Simulation summary

We ran DFT (PBE) on ordered SrHf₀.₅Zr₀.₅O₃ (space group Fm-3m, cubic) and found that its calculated direct gap E_g,dir is 3.528 eV. When Mg2OsH6 (space group Fm-3m) (+3% biaxial strain in the (111) plane) is calculated with LDA (VWN), the calculated direct gap E_g,dir is 3.111 eV. When InGa5PAs5 (space group Cm) (-1.5% biaxial strain in the (010) plane) is calculated with DFT (PBE), the calculated direct gap E_g,dir is 0.281 eV. When a freestanding sheet of SnHfSe₂S₂ (-1.6% in-plane uniaxial strain perpendicular to the shortest lattice vector) is calculated with HSE06 hybrid DFT, the calculated direct gap E_g,dir is 1.096 eV. When TiSr₂GeO₆ (space group Fm-3m, cubic) (in the Sr₂HfGeO₆ lattice) is calculated with DFT-LDA, the calculated direct gap E_g,dir is 2.119 eV. When Si₂CO₆ (space group C222, orthorhombic) is calculated with HSE06@PBE, the calculated direct gap E_g,dir is 8.037 eV. We ran HSE06+D3(BJ) on Mg2SiO4 (space group Fd-3m) (+3.6% shear strain between [001] and [110]) and found that its calculated direct gap E_g,dir is 6.547 eV. When unstrained Mg2SiO4 (forsterite, Pnma) is measured, the band gap is 8.4 eV (single crystal). We ran DFT-LDA on Al₃Sc₂B₃N₈ (space group Pm, monoclinic) (8 GPa) and found that its calculated direct gap E_g,dir is 2.011 eV. We ran optB88-vdW on TiSiC₂ (space group P3m1, trigonal) (uniaxial [11-20] strain of -1.6%) and found that its calculated direct gap E_g,dir is 0.843 eV. When CuPt-ordered GaAlAs2 (space group R3m) is calculated with HSE06@PBE, the calculated direct gap E_g,dir is 1.559 eV. We ran HSE06 hybrid DFT on a sheet of InSb3Se2Te4 (on the lattice of BiSb3Se2Te4) and found that its calculated direct gap E_g,dir is 1.388 eV. We ran PBE0 on CdAg₂GeS₄ (space group Pmn2₁, orthorhombic) and found that its calculated direct gap E_g,dir is 2.507 eV. When CdAg2GeS4 (orthorhombic, Pna2_1, Pna21) is measured, the band gap is 2.32 eV. When a sheet of In2SeS (+1.5% biaxial strain in its plane) is calculated with HSE06@PBE, the calculated direct gap E_g,dir is 2.078 eV. We ran SCAN on greenockite (cadmium sulphide) and found that its calculated direct gap E_g,dir is 1.545 eV. Experimentally, CdS (P63mc) has a band gap of 2.42 eV (bulk). We ran PW91 on 2H delafossite copper indium oxide and found that its calculated direct gap E_g,dir is 0.764 eV. When B₃Al₃P₅As (space group Pmm2, orthorhombic) is calculated with DFT (PBE), the calculated direct gap E_g,dir is 0.652 eV. When Na2TlScBr6 (space group Fm-3m) (at 8 GPa) is calculated with DFT (PBEsol), the calculated direct gap E_g,dir is 1.437 eV. We ran DFT-LDA on GaAlN2 (space group P4/mmm) and found that its calculated direct gap E_g,dir is 1.804 eV. When HfLi₈O₆ (space group R-3, rhombohedral) is calculated with DFT (PBE), the calculated direct gap E_g,dir is 5.775 eV. We ran HSE06@PBE on a freestanding sheet of ordered WSe₁.₅S₀.₅ and found that its calculated direct gap E_g,dir is 2.142 eV. We ran HSE06@PBE on zirconium tetraiodide (space group P2/c, monoclinic) (6 GPa) and found that its calculated direct gap E_g,dir is 2.041 eV. We ran HSE06@PBE on a sheet of PbSe and found that its calculated direct gap E_g,dir is 1.717 eV. We ran DFT (PBEsol) on AlCoO₃ (space group R-3, rhombohedral) (6 GPa) and found that its calculated direct gap E_g,dir is 1.230 eV. We ran DFT-LDA on bismuth telluride (space group R-3m, rhombohedral) (ε_biax = -1% in the (0001) plane) and found that its calculated direct gap E_g,dir is 0.263 eV. Measurements on unstrained Bi2Te3 (R-3m) find a smallest direct gap of 0.18 eV.